First-principles data

ωB97M-V/SMD//B3LYP-D4 predicts that the aqueous Si–O cleavage reaction between NH2OH (reacting at its O site) and SiF3-OSiH3 (a molecular model of SiO2) (associative attack at 1 molar etchant, with 3 more water molecules included explicitly) (remark: this method missed its lab check) has a ΔG‡(25 °C, largest rise from reactants or any earlier minimum) of 37.0 kJ/mol and a decadic logarithm of the Eyring–Polanyi rate per bond in s⁻¹ at 25 °C with etchant at 1 mol dm⁻³ of 6.3.
ωB97M-V/C-PCM//B3LYP-D4 predicts that the reaction in which H2O2 in water oxidizes the silicon–germanium bond of the SiGe model cluster SiH(OH)2-GeH3 (alternative path (not the lowest found) via multi-step oxidation, 3 extra explicit waters, 1 M etchant) (remark: this method missed its lab check; ωB97M-V's barriers for Ge and SiGe are far above those from measured etch rates) has a ΔG‡(25 °C, largest rise from reactants or any earlier minimum) of 101.8 kJ/mol.
ωB97M-V/SMD//B3LYP-D4 predicts that the aqueous cleavage of the Ge-Ge bond of GeH3-GeH3 (a cluster model of germanium) by water (helped by NH3) (direct reaction in 1 M etchant without forming an adduct, 3 extra explicit solvent waters) (remark: this method missed its lab check; ωB97M-V's barriers for Ge and SiGe are far above those from measured etch rates) has a ΔG‡(25 °C, largest rise from reactants or any earlier minimum) of 139.0 kJ/mol, a decadic logarithm of the Eyring–Polanyi rate per bond in s⁻¹ at 25 °C with etchant at 1 mol dm⁻³ of -11.6 and a log k_2 (Eyring, per bond, k_2 in M⁻¹ s⁻¹, 25 °C, infinite dilution) of -11.6.
ωB97M-V/C-PCM//B3LYP-D4 predicts that HF2⁻-induced splitting of SiH2(OH)-Ge(SiH3)3 (SiGe model cluster) at its Si–Ge bond under aqueous conditions (associative attack at 1 molar etchant, with 3 more water molecules included explicitly) (remark: this method missed its lab check; rough, as its top isn't a saddle; ωB97M-V's barriers for Ge and SiGe are far above those from measured etch rates) has a ΔG‡(25 °C, largest rise from reactants or any earlier minimum) of 40.1 kJ/mol and a decadic logarithm of the Eyring–Polanyi rate per bond in s⁻¹ at 25 °C with etchant at 1 mol dm⁻³ of 5.8.
ωB97M-V/SMD//B3LYP-D4 gives the aqueous cleavage of the Al-As bond of Al(OH)2(H2O)-AsH2 (a cluster model of AlAs) by water (3 further explicit waters, in pure water, an alternative to the lowest path found, hydrolysis) (remark: this method missed its lab check; the metal has fewer neighbors than in many solids, so may react far more easily than its film; the metal may hold too few waters; ωB97M-V's barriers on metals are below measured ones) a ΔG‡(25 °C, largest rise from reactants or any earlier minimum) of 54.0 kJ/mol.
LC-ωPBE-D3(BJ)/SMD//B3LYP-D4 predicts that the aqueous cleavage of the Si-O bond of Si(C(CH3)3)(OH)2-OSiH3 (a cluster model of a low-k film or a silane's monolayer) by water (3 further explicit waters, in pure water, associative path) (remark: this method missed its lab check) has a ΔG‡(25 °C, largest rise from reactants or any earlier minimum) of 121.0 kJ/mol and a log10 of the per-bond transition state theory rate in s⁻¹ at 25 °C in pure H2O of -8.4.
r2SCAN-D4/SMD//B3LYP-D4 predicts that NH3-facilitated water attack on cluster-modeled SiGe (Ge(SiH3)2(OH)-SiH3) with Ge-Si bond rupture in an aqueous medium (3 additional explicit waters, etchant concentration 1 mol/L, direct mechanism with no adduct formation, alternative to the lowest-energy path located) (remark: this method missed its lab check; rough, as a constrained structure stands in for a saddle; ωB97M-V's barriers for Ge and SiGe are far above those from measured etch rates) has a ΔG‡(25 °C, largest rise from reactants or any earlier minimum) of 116.3 kJ/mol.
ωB97M-V/SMD//B3LYP-D4 predicts that the reaction of H2O2 with Ge(OGeH3)(OH)2–OGeH3 (model compound for GeO2) in water that cleaves the Ge–O linkage but not the reagent's O–O bond (associative attack at 1 molar etchant, with 3 more water molecules included explicitly) (remark: this method missed its lab check) has a ΔG‡(25 °C, largest rise from reactants or any earlier minimum) of 58.1 kJ/mol, a decadic logarithm of the Eyring–Polanyi rate per bond in s⁻¹ at 25 °C with etchant at 1 mol dm⁻³ of 2.6 and a log k_2 (Eyring, per bond, k_2 in M⁻¹ s⁻¹, 25 °C, infinite dilution) of 2.6.
LC-ωPBE-D3(BJ)/SMD//B3LYP-D4 predicts that the oxidation of SiF3-H at its Si-H bond by HF-containing aqueous H2O2 (3 additional explicit water molecules, 1 M preassociated etchant, stepwise oxidation) (remark: this method missed its lab check) has a ΔG‡(25 °C, largest rise from reactants or any earlier minimum) of 96.5 kJ/mol and a lg(k/s⁻¹) per bond from Eyring theory at 25 °C and c(preassociated etchant) = 1 mol/L of -4.1.
PBE0-D3(BJ)/SMD//B3LYP-D4 gives the reaction of the F⁻ anion with ScF2(H2O)–NHSc(OH)2(H2O) (model compound for ScN) that cleaves the Sc–N linkage in water (3 extra explicit H2O, [etchant] = 1 M, incoming ligand coordinates to the metal first) (remark: this method missed its lab check; the metal has fewer neighbors than in many solids, so may react far more easily than its film; the metal may hold too few waters; ωB97M-V's barriers on metals are below measured ones; forms with a further bridge, which can be much lower, were left out) a ΔG‡(25 °C, largest rise from reactants or any earlier minimum) of 52.0 kJ/mol and a decadic logarithm of the Eyring–Polanyi rate per bond in s⁻¹ at 25 °C with etchant at 1 mol dm⁻³ of 3.7.
r2SCAN-D4/SMD//B3LYP-D4 predicts that the H3PO4-mediated splitting of the Ga–O bond in the Ga(OH)2(H2O)-OSi(OH)3 cluster model of gallium silicate in aqueous media (3 extra explicit H2O, [etchant] = 1 M, incoming ligand coordinates to the metal first) (remark: this method missed its lab check; the metal has fewer neighbors than in many solids, so may react far more easily than its film; the metal may hold too few waters; ωB97M-V's barriers on metals are below measured ones; forms with a further bridge, which can be much lower, were left out) has a ΔG‡(25 °C, largest rise from reactants or any earlier minimum) of 28.4 kJ/mol and a decadic logarithm of the Eyring–Polanyi rate per bond in s⁻¹ at 25 °C with etchant at 1 mol dm⁻³ of 7.8.
PBE0-D3(BJ)/SMD//B3LYP-D4 gives Si–Si bond cleavage by aqueous NH2O⁻ at the (100)-like Si(OH)F-Si edge site of the H-terminated Si10 cage cluster (associative attack at 1 molar etchant, with 3 more water molecules included explicitly) (remark: this method missed its lab check) a ΔG‡(25 °C, largest rise from reactants or any earlier minimum) of 27.9 kJ/mol and a decadic logarithm of the Eyring–Polanyi rate per bond in s⁻¹ at 25 °C with etchant at 1 mol dm⁻³ of 7.9.
r2SCAN-D4/SMD//B3LYP-D4 gives the aqueous cleavage of the Si-Si bond of SiH(SiH3)2-SiH3 (a cluster model of silicon) by F⁻ (2 further explicit waters, etchant at 1 mol/L, associative path) (remark: this method missed its lab check) a ΔG‡(25 °C, largest rise from reactants or any earlier minimum) of 104.4 kJ/mol and a decadic logarithm of the Eyring–Polanyi rate per bond in s⁻¹ at 25 °C with etchant at 1 mol dm⁻³ of -5.5.
PBE0-D3(BJ)/SMD//B3LYP-D4 gives aqueous-phase scission of the scandium–oxygen bond in Sc(OH)2(H2O)-OSc(OH)2(H2O) (a molecular model for Sc2O3) by HCl (pathway with the new ligand coordinating to the metal first, 3 additional explicit waters, preformed etchant complex at 1 mol/L) (remark: this method missed its lab check; the metal has fewer neighbors than in many solids, so may react far more easily than its film; the metal may hold too few waters; ωB97M-V's barriers on metals are below measured ones; forms with a further bridge, which can be much lower, were left out) a ΔG‡(25 °C, largest rise from reactants or any earlier minimum) of 37.8 kJ/mol and a lg(k/s⁻¹) per bond from Eyring theory at 25 °C and c(preassociated etchant) = 1 mol/L of 6.2.
DLPNO-CCSD(T)/CBS//B3LYP-D4 plus ωB97M-V/SMD solvation gives neutral aqueous hydrolysis of SiF3–N(CH3)2 (a cluster mimicking SiCN) at the Si–N bond (associative reaction in pure water with 3 more waters included explicitly, alternative to the lowest route found) (remark: this method missed its lab check; a structure keeps a stray imaginary mode; ωB97M-V's Si-N barriers are far below those from measured etch rates) a ΔG‡(25 °C, largest rise from reactants or any earlier minimum) of 57.4 kJ/mol.
ωB97M-V/SMD//B3LYP-D4 predicts that the aqueous cleavage of the Ti-O bond of Ti(OH)F2-OTi(OH)3 (a cluster model of TiO2) by HF (3 further explicit waters, etchant at 1 mol/L, an alternative to the lowest path found, a path on which the metal first binds the new group) (remark: this method missed its lab check; the metal has fewer neighbors than in many solids, so may react far more easily than its film; the metal may hold too few waters; ωB97M-V's barriers on metals are below measured ones; forms with a further bridge, which can be much lower, were left out) has a ΔG‡(25 °C, largest rise from reactants or any earlier minimum) of 65.6 kJ/mol.
LC-ωPBE-D3(BJ)/SMD//B3LYP-D4 gives hydrolytic cleavage of the silicon–oxygen bond of the SiO2 model compound SiF3-OSi(OH)3 by H3O⁺ in aqueous acid (associative attack at 1 molar etchant, with 2 more water molecules included explicitly) (remark: this method missed its lab check; probably too high, as the hydronium must stay beside the bond) a ΔG‡(25 °C, largest rise from reactants or any earlier minimum) of 74.9 kJ/mol and a decadic logarithm of the Eyring–Polanyi rate per bond in s⁻¹ at 25 °C with etchant at 1 mol dm⁻³ of -0.3.
ωB97M-V/SMD//B3LYP-D4 predicts that Ge–Ge oxidation in GeH(OH)2–GeH3 (Ge cluster model) by ClO⁻(aq) (with 3 extra water molecules treated explicitly, 1 mol L⁻¹ etchant, oxidation via a multistep mechanism) (remark: this method missed its lab check; only the oxidant's O transfer was searched, and its Cl transfer may be much faster; ωB97M-V's barriers for Ge and SiGe are far above those from measured etch rates) has a ΔG‡(25 °C, largest rise from reactants or any earlier minimum) of 87.5 kJ/mol, a decadic logarithm of the Eyring–Polanyi rate per bond in s⁻¹ at 25 °C with etchant at 1 mol dm⁻³ of -2.5 and a log k_2 (Eyring, per bond, k_2 in M⁻¹ s⁻¹, 25 °C, infinite dilution) of -2.5.
LC-ωPBE-D3(BJ)/SMD//B3LYP-D4 gives the aqueous cleavage of the Si-N bond of SiF3-NHSiH3 (a cluster model of silicon nitride) by F⁻ (4 further explicit waters, etchant at 1 mol/L, an alternative to the lowest path found, associative path) (remark: this method missed its lab check; ωB97M-V's Si-N barriers are far below those from measured etch rates) a ΔG‡(25 °C, largest rise from reactants or any earlier minimum) of 42.2 kJ/mol.
ωB97M-V/SMD//B3LYP-D4 gives hydrolytic Si–N scission mediated by aqueous NH3 in a Si(NH2)2(OH)-N(SiH3)2 cluster representing silicon nitride (3 additional explicit H₂O, etchant at 1 mol L⁻¹, alternative pathway (associative) rather than the lowest found) (remark: this method missed its lab check; ωB97M-V's Si-N barriers are far below those from measured etch rates) a ΔG‡(25 °C, largest rise from reactants or any earlier minimum) of 90.1 kJ/mol.
PBE0-D3(BJ)/SMD//B3LYP-D4 gives the aqueous-phase oxidation of the germanium–silicon bond in GeH(SiH3)2-SiH3 (a model cluster for SiGe) using H2O2 as the oxidant along with HF (3 additional explicit water molecules, 1 M preassociated etchant, stepwise oxidation) (remark: this method missed its lab check; ωB97M-V's barriers for Ge and SiGe are far above those from measured etch rates) a ΔG‡(25 °C, largest rise from reactants or any earlier minimum) of 113.3 kJ/mol and a lg(k/s⁻¹) per bond from Eyring theory at 25 °C and c(preassociated etchant) = 1 mol/L of -7.0.
ωB97M-V/SMD//B3LYP-D4 predicts that H3O⁺-assisted Si–O bond cleavage by H3PO4 in the low-k organosilicate cluster model Si(CH3)2(OH)-OSiH3 in aqueous solution (direct mechanism with no adduct intermediate, 3 additional explicit waters, preformed etchant complex at 1 mol/L) (remark: this method missed its lab check) has a ΔG‡(25 °C, largest rise from reactants or any earlier minimum) of 88.0 kJ/mol and a lg(k/s⁻¹) per bond from Eyring theory at 25 °C and c(preassociated etchant) = 1 mol/L of -2.6.
ωB97M-V/SMD//B3LYP-D4 gives hydrolytic cleavage of the scandium–oxygen bond of the Sc2O3 model compound Sc(OH)2(H2O)-OSc(OH)2(H2O) by H3O⁺ in aqueous acid (3 extra explicit H2O, [etchant] = 1 M, hydrolysis pathway) (remark: this method missed its lab check; the metal has fewer neighbors than in many solids, so may react far more easily than its film; the metal may hold too few waters; ωB97M-V's barriers on metals are below measured ones; forms with a further bridge, which can be much lower, were left out) a ΔG‡(25 °C, largest rise from reactants or any earlier minimum) of 49.9 kJ/mol and a decadic logarithm of the Eyring–Polanyi rate per bond in s⁻¹ at 25 °C with etchant at 1 mol dm⁻³ of 4.1.
r2SCAN-D4/SMD//B3LYP-D4 gives the aqueous cleavage of the Si-O bond of Si(OSiH3)(OH)2-OSiH3 (a cluster model of SiO2) by HF2⁻ (1 further explicit water, etchant at 1 mol/L, associative path) (remark: this method missed its lab check; with so few waters the barrier may be far off) a ΔG‡(25 °C, largest rise from reactants or any earlier minimum) of 38.2 kJ/mol and a decadic logarithm of the Eyring–Polanyi rate per bond in s⁻¹ at 25 °C with etchant at 1 mol dm⁻³ of 6.1.